DFT results

Compound	Case	Functional	Remark	Result
clean Si(001)-(2×1) surface	band of the Si-H stretch of SiH bonded to C and two Si (one mode per cell) at the reacting site after the step SiH2Cl2(g) → SiHCl2* + H* (at the two atoms of one dimer (bare Si and bare C)), 2.4 nm² per periodic cell	r2SCAN+rVV10	the product may have lower forms	mean length of the stretching bonds 1.490 Å; Cartesian force constant between the bond's two atoms (along the bond) 16.2 eV/Å²
α-cristobalite SiO2(101) with a single-silanol density of 4.9 nm⁻²	band of the Hf-N stretch of NH bonded to Hf and N (mixed with the skeletal bend at NH bonded to Hf and N; one mode per cell) at the reacting site after the step O-HfCl3* + N2H4 → O-HfCl2(NHNH2)* + HCl (earlier: HfCl4 binds at O-H and loses Cl as HCl), 1.6 nm² per periodic cell	rev-vdW-DF2	the product may have lower forms	mean length of the stretching bonds 2.084 Å